Crystal  Space group  System  Functional  Remark  Result
LaAgTiO4  P4/nmm  at 9 GPa  HSE06+BSE  -  n(589 nm) with excitonic effects 2.292
CrPd8  I4/mmm  spins alternating (101) planes  PBEsol  -  magnetization M 0.00 μB/atom
B2OTi3  Immm, #71  -  SevenNet-0 (machine-learned potential)  -  volume 10.9 Å^3/atom
AsPRb2Zn2  P3m1, #156  -  HSE12s  -  computed direct band gap 0.605 eV
MnPdPtTe6  P312, #149  -  r2SCAN  -  average DOS within approximately ±0.2 eV of the Fermi level 0.347 states/eV per atom; spin polarisation of the electronic states near the Fermi level 25.14 %; largest atomic spin magnetic moment 3.279 Bohr magnetons
BaBe2ZnB2O6F2  P-3  -  HSE06  -  computed direct band gap 7.418 eV
CsRbLa2O4  P-6m2  -  optB88-vdW  -  GH 35.14 GPa; aggregate Young's modulus Y (VRH) 90.61 GPa; C11 153.6 GPa; C12 56.60 GPa; C13 32.23 GPa
MoReS4  Pmmn, #59  -  mBEEF  doubtful: it includes the strain energy of another functional's geometry  E_f -0.49 eV atom⁻¹
half-Heusler AsCoTi  -  -  LDA  without LO-TO splitting  top zone-centre optical mode 301 cm-1
AuCsHgO2  Cmme, #67  -  MACE-MPA-0 (machine-learned potential)  -  E_f -0.67 eV atom⁻¹
LaFe2AlO6  P4/mmm  -  optPBE-vdW  -  computed energy gap 0.00 eV
CoHf6Se2  P-62m, #189  +0.8% [1-100] uniaxial strain  HSE06  -  volume 18.7 Å^3/atom
LaMnP2Ru  C2, #5  -  SevenNet-l3i5 (machine-learned potential)  -  GH 33.97 GPa; aggregate Young's modulus Y (VRH) 90.36 GPa; highest zone-center phonon frequency of the computed cell 366.5 cm-1; energy difference ΔE with respect to the I-4m2 ordered configuration -21.29 meV atom⁻¹; Hill-averaged Poisson ratio 0.330; isotropic aggregate VP 4.408 km s⁻¹
LiCaLuF6  P3  +0.8% uniaxial strain along [1-100]  r2SCAN  -  computed energy gap 8.56 eV
CdMgS2Se2Zn2  Cm, #8  -  r2SCAN  -  computed direct band gap 1.961 eV
AlGaH2Pb2Sn2  P3m1, #156  -  HSE06  -  computed energy gap 0.00 eV
N2PbTi4Zn  P-6m2, #187  -  rVV10  -  computed energy gap 0.00 eV
CoFeSiV  P4222, #93  -  PBEsol+DMFT  -  maximum PM-phase persistent d-shell moment 0.435 Bohr magnetons; largest instantaneous d-shell magnetic moment 1.858 Bohr magnetons; mass enhancement factor 1.636
Al3As4B5N4  R3m, #160  -  WC  doubtful: it includes the strain energy of another functional's geometry  E_f -0.34 eV atom⁻¹
Al2LaPd2  P4/nmm, #129  (001) in-plane biaxial strain of +1.5%  optB88-vdW  doubtful  average DOS within approximately ±0.2 eV of the Fermi level 0.656 states/eV per atom
PbSe3Sn2  Immm, #71  -  PBEsol  -  volume 27.0 Å^3/atom
Rh12V3Zr  Im-3m, #229  -  PBEsol  -  E_f -0.46 eV atom⁻¹
Hf4MnRh3  P4/mmm, #123  +0.8% [110] uniaxial strain  r2SCAN  -  average DOS within approximately ±0.2 eV of the Fermi level 0.560 states/eV per atom; strain-induced change in total energy 0.619 meV atom⁻¹; uniaxial normal stress (compression negative) 1.446 GPa
Cu3FrS2  P-3m1, #164  -  r2SCAN  -  volume 28.2 Å^3/atom